Ar at a vacancy trap on the Al sublattice of cubic nickel monoaluminide (space group #221) was studied in RPBE on rescaled r2SCAN geometries (remark: not checked against measurements; the small cell strains the interstitial, raising its energy; the lone vacancy reconstructs, with one Ni atom moved from its own site to a site of Al), where its log₁₀(N_vac/N_host) for a trapped Ar fraction of 0.5 at T = 100 °C equals -69.0, its log₁₀(N_vac/N_host) for a trapped Ar fraction of 0.5 at T = 400 °C equals -37.8 and its log₁₀(N_vac/N_host) for a trapped Ar fraction of 0.5 at T = 800 °C equals -23.3.